Simulation summary

Within DFT (PBEsol), Pb<sub>2</sub>Se<sub>2</sub>SrTe (Imm2) is found to have an enthalpy of formation of -0.95 eV/atom.